First-principles data

baddeleyite-type HfO2, interstitial B, charge 0, spin 1/2, about C1 symmetry, nucleus: Hf with 7 O at 2.10 to 2.21 Å and 1 B at 2.36 Å, 2.36 Å from the atom with the most spin by hybrid DFT (HSE06) (remark: this charge is never the stable one) -> integrated spin magnetization in the atom's Voronoi volume 0.220 electrons, s-orbital spin population in the atom's PAW sphere 0.001 electrons, p-orbital spin population in the atom's PAW sphere 0.004 electrons, d-orbital spin population in the atom's PAW sphere 0.205 electrons